{"compound": "Zr2VAl3", "space_group": "P4/mmm", "method": "r2SCAN meta-GGA", "mean energy of a set of vacancies [eV]": 1.52}
{"compound": "Mg₂Ta₂Mo₃Si₂N₁₀", "space_group": "C2/m", "method": "r2SCAN meta-GGA", "remark": "the magnetic order is undecided", "net magnetic moment [μB per atom]": 0.10}
{"compound": "Ba₇ThTa₁₅MoO₄₈", "space_group": "P3", "method": "r2SCAN meta-GGA", "shear modulus [GPa]": 39, "Young's modulus [GPa]": 101}
{"compound": "LaNiGa", "space_group": "Pnma", "method": "DFT (PBEsol)", "bulk modulus [GPa]": 82}
{"compound": "K2Sn2O3", "space_group": "P42/nnm", "method": "r²SCAN+rVV10", "bulk modulus [GPa]": 31}
{"compound": "AgCd₃InTeSe₄", "space_group": "Cm", "system": "neutral Ag vacancy (V_Ag), Ag-rich", "method": "r²SCAN+rVV10", "formation energy [eV]": 0.80}
{"compound": "Hf₅Nb₁₃Sn₈C₁₂", "space_group": "P2/m", "system": "spin polarisation off", "method": "r2SCAN meta-GGA", "cohesive energy [eV/atom]": 6.73, "states at Fermi level [per eV per atom]": 0.543}
{"compound": "Nd₈Al₃N₆", "space_group": "P3̄m1", "method": "r²SCAN, harmonic", "lowest optical phonon at Γ (negative if imaginary) by r2SCAN [cm⁻¹]": 65, "highest phonon at Γ without the LO shift by r2SCAN [cm⁻¹]": 470, "lowest phonon among the waves that double the cell (negative if imaginary) by r2SCAN [cm⁻¹]": 30, "most imaginary phonon (negative, or 0 if there is none) by r2SCAN [cm⁻¹]": 0, "top of the phonon spectrum by r2SCAN [cm⁻¹]": 470, "mean phonon frequency by r2SCAN [cm⁻¹]": 224}
{"compound": "Ta₅S₂", "space_group": "I4/mmm", "method": "r²SCAN+rVV10", "density [g/cm³]": 13.54, "energy above competing phases [meV/atom]": 36, "cohesive energy [eV/atom]": 7.44, "states at Fermi level [per eV per atom]": 0.40}
{"compound": "Zn4GaAl5S12", "space_group": "P1", "method": "HSE06 hybrid DFT", "calculated least direct gap [eV]": 3.98, "calculated band gap with spin-orbit coupling [eV]": 3.90, "density [g/cm³]": 2.94, "energy above competing phases [meV/atom]": 47}
{"compound": "ThAg₂In", "space_group": "Fm3̄m", "method": "r2SCAN meta-GGA", "density [g/cm³]": 10.26, "energy above competing phases [meV/atom]": 8, "cohesive energy [eV/atom]": 3.77, "states at Fermi level [per eV per atom]": 0.47}
{"compound": "PbBiVO5", "space_group": "P-1", "method": "r2SCAN meta-GGA", "shear modulus [GPa]": 18, "Young's modulus [GPa]": 42}